First-principles data

cubic yttrium sesquioxide in Ia-3, no. 206, F<sub>O</sub>–V<sub>O</sub> complex, charge 0, spin 1/2, about C1 symmetry, nucleus: Y with 6 O at 2.24 to 2.36 Å, 3.76 Å from the atom with the most spin
functional: DD-PBE0 on HSE06 geometries
remark: hardly checked against measurements for such a metal; the orbital term is left out, and may be large; the isotropic part lacks core polarization
⁸⁹Y Fermi contact coupling a<sub>iso</sub>: -11.7 MHz
anisotropic ⁸⁹Y hyperfine parameter b (A∥ = a + 2b): -2.05 MHz

baddeleyite-type hafnium(IV) oxide, La<sub>Hf</sub>–Y<sub>Hf</sub> complex, charge -1, spin 1/2, about C1 symmetry, nucleus: Y with 7 O at 2.15 to 2.46 Å, part of the defect, 2.17 Å from the atom with the most spin
functional: HSE
remark: this charge is never the stable one; the isotropic part lacks core polarization
⁸⁹Y Fermi contact coupling a<sub>iso</sub>: 8.01 MHz
anisotropic ⁸⁹Y hyperfine parameter b (A∥ = a + 2b): -0.54 MHz

ZrSiO4 in I41/amd, F on O's site next to Y on Zr's site, charge +1, spin 1/2, about C1 symmetry, nucleus: Y with 7 O at 2.15 to 2.62 Å and 1 F at 2.34 Å, part of the defect, 2.62 Å from the atom with the most spin
functional: PBEsol on HSE06 geometries
remark: the isotropic part lacks core polarization
⁸⁹Y Fermi contact coupling a<sub>iso</sub>: 2.02 MHz
anisotropic ⁸⁹Y hyperfine parameter b (A∥ = a + 2b): -0.91 MHz